Simulation summary

Calculations on CoPd2Ni2 [R3m] with PET-OMat-S (machine-learned potential) yield a mean atomic volume of 12.8 Å3/atom.
Calculations on Sn₃HfSe₄S₄ [No. 8] (m/n superlattice, m = 2, n = 2) with PBE+D3(BJ) yield a mean interatomic distance between sulfur and its 3 nearest neighbouring atoms of 2.594 Å and a mean interatomic distance between selenium and its 3 nearest neighbouring atoms of 2.705 Å.
With PW91, we obtain for Hf2ZrTiO8 [P-4m2] (2 + 2 superlattice) a theoretical electronic band gap of 2.33 eV.
Calculations on SiGeO₄ [No. 51] (m/n superlattice, m = 2, n = 2) with LDA yield a mean interatomic distance between germanium and its 4 nearest neighbouring atoms of 1.703 Å.